Computed values

r²SCAN predicts that C40 TaSi2 [P6_422] has a DOS within ~0.2 eV of EF of 0.328 states/eV per atom. TPSS gives GaAlAsN [Pmc21] a DOS within ~0.2 eV of EF of 0.019 states/eV per atom. r2SCAN+SOC predicts that orthorhombic CoBiS [Pmn2_1] (+2.25% biaxial strain in the (010) plane) has a DOS within ~0.2 eV of EF of 0.244 states/eV per atom, a strain energy per atom of 10.28 meV/atom and a mean in-plane stress σ∥ (positive = tensile) of 3.942 GPa. r²SCAN predicts that RbIrTe2 [P-3m1] has a mh* (harmonic average over directions) of 1.291 m_0. SevenNet-0 (machine-learned potential) predicts that tetragonal Fe4TiSi3 [P4/mmm] has a volume of 11 Å3/atom. r²SCAN gives tetragonal HfNi2Cu [I-4m2] a volume of 13 Å3/atom. HSE gives orthorhombic Nb2PtAl3 [Cmmm] (+2% biaxial strain in the (001) plane) (remark: without LO-TO splitting) a highest phonon wavenumber at q = 0 (without LO–TO splitting) of 348 1/cm. HSE predicts that monoclinic Zn2P2O7 [C2/c] has a calculated direct gap Eg,dir of 5.955 eV. HSE predicts that trigonal Mo4Si2CN [P-3m1] has an E_f of -0.1 eV atom⁻¹. r²SCAN gives wurtzite MgTe (-1.5% biaxial strain in the (0001) plane) a strain energy per atom of 3.255 meV/atom and a mean in-plane stress σ∥ (positive = tensile) of -1.044 GPa. evGW@r2SCAN predicts that tetragonal ordered In0.2Ga0.8P [I-4m2] has a calculated direct gap Eg,dir of 2.340 eV. HSE predicts that LaYGaSi [F-43m] has a calculated energy band gap of 0.0 eV. GGA-PBEsol predicts that KSbS2 [P-3m1] has a mh* (harmonic average over directions) of 0.920 m_0, a Hill shear modulus of 23.18 GPa, a Hill-averaged Young's modulus of 58.96 GPa, an elastic stiffness coefficient c11 of 76.43 GPa and an elastic stiffness coefficient c12 of 30.25 GPa. vdW-DF3-opt2 predicts that tetragonal HfSnO4 [I-4m2] (+0.8% biaxial strain in the (110) plane) has a calculated direct gap Eg,dir of 3.118 eV. GGA-PBEsol predicts that orthorhombic InAuSb2 [Cmmm] has a volume of 26 Å3/atom. HSE predicts that monoclinic Li4Sr3Ge2N6 [C2/m] has a mean Ge–neighbor distance (4 nearest neighbors) of 1.897 angstrom. r²SCAN gives tetragonal Na2Ca2PAs [P4mm] (remark: doubtful) an electron band mass of 0.26 m_0. r²SCAN predicts that tetragonal Mn2RuAl3 [P4/mmm] has a volume of 14 Å3/atom. HISS+SOC predicts that tetragonal RbNaCaH4 [I4mm] has a calculated energy band gap of 4.6 eV. r²SCAN gives Rh3Al [I4/mmm] (on the lattice of Ag3Al) a DOS within ~0.2 eV of EF of 1.169 states/eV per atom, a Fermi velocity averaged over the Fermi surface of 1.841 10⁵ m/s, a Drude plasma energy ħω_p averaged over directions of 2.273 eV, a Drude ħω_p (ab-plane component) of 2.266 eV, a ħω_p,c of 2.286 eV and a directionally averaged resistivity–mean free path product of 21.93 10⁻¹⁶ Ω m². GGA-PBEsol gives tetragonal Hf2CrIn [P4/mmm] (+2.4% uniaxial strain along [100]) (remark: doubtful: differences from other cells or methods may come from unequal k-meshes, smearings or other settings) a lowest optical phonon frequency at Γ (imaginary shown as negative) of 84.01 1/cm. SevenNet-0 (machine-learned potential) gives Pb2H2O2ClBr [P3m1] a bulk modulus K of 34 GPa. WC gives La2Ru2Zn [Immm] a volume of 21 Å3/atom. GGA-PBEsol predicts that CoGeSi [P21/m] has a lowest optical phonon frequency at Γ (imaginary shown as negative) of 129.2 1/cm.